Computed values

At the optB88-vdW//rev-vdW-DF2 level, the reaction SiCl2I2* → SiCl2I* + I* on Si-terminated C54-TiSi2(111) (remark: the same calculation in rev-vdW-DF2 missed its lab check) shows an Ea from the adsorbed reactant of 0.22 eV and a transition-state energy relative to the gas-phase reactant of -0.47 eV.
According to r2SCAN meta-GGA, a F atom occupying an O lattice site (FO) in Cu2O in Pn-3m has a number of unpaired electrons in the +1 charge state of 0.0, a number of unpaired electrons in the 0 charge state of 1, a number of unpaired electrons in the -1 charge state of 0.0 and a local magnetic moment on the F atom in charge state 0, within its PAW sphere of 0.06 Bohr magnetons.